formula & space group & theory & computed VBM–CBM gap [eV] \\
\hline
AsS₄Sc & P1̄, no. 2 & rev-vdW-DF2 & 0.95 \\